First-principles data

crystal & system & method & remark & result \\
\hline
(101)-oriented alpha-cristobalite SiO2 with 4.9 Q3 Si-OH surface sites per nm² & band of the O-H stretch of OH bonded to Si (the lower in wavenumber of 2 such; one mode per cell) at the reacting site after the step O-Hf(C5H5)(NMe2)2* → O-HfH(C5H5)(NMe2)* + MeN=CH2 (earlier: HfCp(NMe2)3 binds at O-H and loses NMe2 as HNMe2), 1.6 nm² cell & DFT-PBEsol & such values missed their lab check in r2SCAN+rVV10; the product may have lower forms & harmonic frequency ω 3248 cm^-1 \\
otherwise H-terminated Si(001)-2×1 & band of the Ge-H stretch of GeH bonded to Ge and two Si (one mode per cell) at the reacting site after the step SbH3(g) → SbH2* + H* (at the two atoms of one dimer (bare Ge and bare Ge)), 2.4 nm² cell & r²SCAN+rVV10 & the product may have lower forms & harmonic frequency ω 2061 cm^-1; band position with Morse anharmonic correction 1979 cm^-1; harmonic wavenumber ν̃ of the deuterated analogue (D instead of H) 1467 cm^-1 \\
clean β-Si3N4(0001) slab & band of the rock of CH3 bonded to C (mixed with the rock of CH3 bonded to N; rock of CH2 bonded to C and N; the 2nd highest in wavenumber of 4 such; 3 modes per cell) at the reacting site after the step Hf(NEtMe)4 → Hf(NEtMe)3* + NEtMe*, 1.5 nm² cell & r²SCAN+rVV10 & such values missed their lab check in r2SCAN+rVV10; the product may have lower forms & intensity-weighted mean harmonic frequency 1111 cm^-1; harmonic wavenumber ν̃ of the deuterated analogue (D instead of H) 876 cm^-1 \\
hydroxylated monoclinic HfO2(-111) slab carrying 2.3 bridging and 2.3 terminal OH groups per square nanometer & band of the skeletal bend at Hf bonded to seven O (mixed with the symmetric Hf-O stretch of OH bonded to two Hf; skeletal bend at Hf bonded to two Cl and four O; 2 modes per cell) at the reacting site after the step O-HfCl3* + H2O → O-HfCl2(OH)* + HCl (earlier: HfCl4 binds at O-H and loses Cl as HCl), 1.3 nm² cell & r²SCAN+rVV10 & such values missed their lab check in r2SCAN+rVV10; the product may have lower forms; less sure, as it couples to atoms that were held & intensity-weighted mean harmonic frequency 512 cm^-1; harmonic wavenumber ν̃ of the deuterated analogue (D instead of H) 502 cm^-1 \\